DFT results

[ωB97X-D3(BJ)] exchange reaction IrH(CO)4(g) + Zn(C2H5)2(g) → Ir(C2H5)(CO)4(g) + ZnH(C2H5)(g): entropy of reaction at 298 K and 1 bar = -11.9 J/(mol K), zero-point energy difference (products minus reactants) = -0.7 kJ/mol
[ωB97X-D3(BJ)] exchange reaction SiBr4(g) + Al(C2H5)3(g) → SiBr3CH2CH3(g) + Al(C2H5)2Br(g): entropy of reaction at 298 K and 1 bar = 15.0 J/(mol K), zero-point energy difference (products minus reactants) = 5.8 kJ/mol
[ωB97X-D3(BJ)] the gas-phase ligand exchange PtH2F4 + AlH3 → PtH3F3 + AlH2F (remark: a species has a lower, rearranged form): entropy of reaction at 298 K and 1 bar = 26.1 J/(mol K), zero-point energy difference (products minus reactants) = 1.9 kJ/mol
[ωB97X-D3(BJ)] gas-phase addition reaction of WO2Cl2 with HF giving WO(OH)Cl2F: entropy of reaction at 298 K and 1 bar = -135.3 J/(mol K), zero-point energy difference (products minus reactants) = 8.5 kJ/mol
[PBE0-D3(BJ)] the gas-phase reaction Mg(NEtMe)2 + H2O → Mg(NEtMe)(OH) + HNEtMe (remark: not checked against measurements): reaction entropy at 298 K and 1 bar = 48 J/(mol K)
[ωB97X-D3(BJ)] gas-phase addition reaction Rh[MeC(NMe)2](CO)2 + CH4 → RhH[MeC(NMe)2](CH3)(CO)2, Me-amd: N,N'-dimethylacetamidinate: entropy of reaction at 298 K and 1 bar = -133.4 J/(mol K), zero-point energy difference (products minus reactants) = 1.6 kJ/mol
[ωB97X-D3(BJ)] the gas-phase protolysis Ni(EtCp)2 + CH3OH → Ni(CH3O)(EtCp) + EtCpH, EtCpH: 1-ethylcyclopentadiene: entropy of reaction at 298 K and 1 bar = 36.9 J/(mol K), zero-point energy difference (products minus reactants) = -1.2 kJ/mol
[ωB97X-D3(BJ)] the gas-phase reaction WF6 + Si(OH)3(Si(OH)3) → W(Si(OH)3)F5 + SiF(OH)3, second reactant: a molecular model of an oxygen vacancy, which is an Si-Si bond; surface modeled: silica: entropy of reaction at 298 K and 1 bar = 34.7 J/(mol K), zero-point energy difference (products minus reactants) = 0.3 kJ/mol
[ωB97X-D3(BJ)] HfI4 + SiHCl → Hf(SiHClI)I3 (insertion, gas phase) (remark: the bond is only partly broken in the product): entropy of reaction at 298 K and 1 bar = -150.0 J/(mol K), zero-point energy difference (products minus reactants) = 8.8 kJ/mol
[ωB97X-D3(BJ)] the gas-phase protolysis MoO2(acac)2 + (CH3)3CNH2 → MoO2((CH3)3CNH)(acac) + Hacac, Hacac: acetylacetone (enol), acac: acetylacetonate: entropy of reaction at 298 K and 1 bar = 20.2 J/(mol K), zero-point energy difference (products minus reactants) = -0.7 kJ/mol
[ωB97X-D3(BJ)] gas-phase reaction Si(CH3)2(NH2)2 + NH3 → Si(CH3)(NH2)3 + CH4: entropy of reaction at 298 K and 1 bar = -13.8 J/(mol K), zero-point energy difference (products minus reactants) = 1.2 kJ/mol
[ωB97X-D3(BJ)] gas-phase reaction MoO2(acac)2 + SiH(NH2)3 → MoH(O)(OSi(NH2)3)(acac)2, second reactant: a molecular model of a hydride on nitride; surface modeled: silicon nitride; acac: acetylacetonate (remark: a species has a lower, rearranged form): entropy of reaction at 298 K and 1 bar = -206.9 J/(mol K), zero-point energy difference (products minus reactants) = 10.1 kJ/mol
[ωB97X-D3(BJ)] the gas-phase protolysis Mo(NH2)2F4 + NH3 → Mo(NH2)3F3 + HF: entropy of reaction at 298 K and 1 bar = -18.1 J/(mol K), zero-point energy difference (products minus reactants) = -1.2 kJ/mol